DFT results

r2SCAN predicts that MoGeSi (space group Cmcm) has a V/N of 14.2 Å3/atom.

an independent-particle absorption spectrum (r²SCAN+rVV10, shifted to HSE06's gap) gives AsTeI (space group P3m1) a theoretical maximum solar cell efficiency for a film 100 nm thick of 27.5 %, a Δn(589 nm) of 0.779, a 589 nm refractive index of 4.95 and a theoretical optical absorption edge minus bandgap of 0.12 eV.

HSE06 gives defect chalcopyrite Hg2SnSe4 a total magnetic moment per atom of 0.00 μB per atom.

r²SCAN+rVV10 predicts that CaSnS2 (space group P4/nmm) has a total magnetic moment per atom of 0.00 μB per atom.

r2SCAN gives AgTaO3 (space group Cc) an ε_inf of 5.26, a lowest optical phonon frequency at Γ of -23 cm^-1 and a top of the phonon spectrum at Γ with the LO–TO correction applied of 853 cm^-1.

r2SCAN predicts that PdAlGe (space group F-43m) has a fraction of incident solar radiation absorbed by a flat surface of 36 %, a Q_LSP (−ε′/ε″) at 633 nm of 0.25, a spectral reflectance at 633 nm of 48 %, a daylight transmittance at a film thickness of 10 nm of 40 %, a reflectance contrast between polarisations at 633 nm of 0 points and an intermediate-to-maximum principal plasma frequency ratio of 1.

HSE06 predicts that MoSi2P4 (space group P6_3/mmc) has a theoretical band gap of 1.14 eV.

PBEsol gives double perovskite Sr2ScTaO6 (space group P2_1/c) a V/N of 12.9 Å3/atom.

Boltzmann equation in PET-MAD, on a structure that the potential relaxed and DFT didn't gives Sr4Cd3Se7 (space group R3) (temperature: 300) an average lattice thermal conductivity at room temperature from the Boltzmann transport equation with a machine-learned potential of 0.75 W/(m K), a κ_ph at room temperature along the most thermally conductive direction, from the BTE using a machine learning potential (MLP) of 0.77 W/(m K), a MLIP-BTE phonon thermal conductivity at room temperature, minimised over all directions of 0.75 W/(m K), a lattice thermal conductivity anisotropy ratio κ_max/κ_min at room temperature (BTE, machine-learned potential) of 1.04, a κ_L,avg (300 K, isotopically pure, BTE, MLIP) of 0.76 W/(m K) and an avg. phonon linewidth/frequency (300 K, BTE, ML potential) of 6.7 %.

HSE06 predicts that Li2CaSiO4 (space group Cm) has a theoretical minimum direct energy gap of 7.04 eV.

r²SCAN+D4 predicts that LuCuSeS (space group P2_1/m) (spin-restricted) has a mass density of 6.99 g/cc.

r2SCAN predicts that NaLiBeF4 (space group R-3) has a total magnetic moment per atom of 0.00 μB per atom.

r2SCAN predicts that BaB5C (space group P4mm) has a V/N of 10.3 Å3/atom.

r2SCAN predicts that Ba3In2Ge2 (space group Immm) has a mass density of 5.39 g/cc, a formation energy ΔE_cp relative to the most competing phases of 32 meV per atom, an energy of cohesion of 3.33 eV atom⁻¹ and a DOS at the Fermi level of 0.36 per eV per atom.

HSE06 gives ZrV2O6F2 (space group P-3m1) a theoretical minimum direct energy gap of 4.16 eV.

r²SCAN+rVV10 predicts that RuAsP (space group P2_1/c) has a ΔE_f of -0.57 eV atom⁻¹.

r2SCAN predicts that NaTaS2 (space group P6_3mc) has a V/N of 17.7 Å3/atom.

r²SCAN+rVV10, from the Fermi surface predicts that BaZr2Se4 (space group P21/m) has an average plasma frequency ω_p of 2.68 eV.

r²SCAN+rVV10 gives Cs3Sn2I2Cl5 (space group I4/mmm) a total magnetic moment per atom of 0.00 μB per atom.

PBEsol predicts that NbH2 (space group P6_3mc) has an isochoric thermal pressure coefficient γ_V at room temperature calculated with PBEsol of 2.60 MPa/K and an abs(mean α_L) (PBEsol, 300 K) of 5.3 ppm/K.

r2SCAN predicts that Ca(HF2)2 (space group Fddd) has a mass density of 2.66 g/cc and a formation energy ΔE_cp relative to the most competing phases of -38 meV per atom. In experiments on Ca(HF2)2 (phase not stated), the density is 2.613 g/cm³.

r2SCAN gives LaZn4Ga (space group Cmmm) a V/N of 18.1 Å3/atom.

isotropic Eliashberg theory in r²SCAN gives La2PBr2 (space group P-3m1) an isotropic Migdal–Eliashberg critical temperature of 0.0 K.

r²SCAN+D4 gives ScSeCl (space group Pmmn) a mass density of 3.54 g/cc and a formation energy ΔE_cp relative to the most competing phases of 13 meV per atom.